Calculated properties

We ran HSE06-D3(BJ) on r²SCAN+rVV10 geometries on a bilayer of GaSe-type GaInTe2 (Te-Ga-In-Te from the bottom) in AbbA AbbA stacking (sites lettered from the bottom, anions in capitals) (remark: not checked against measurements; sensitive to the layer spacing, which this method didn't relax) and found that its energy relative to AbbA BccB stacking is 164.55 meV per unit cell.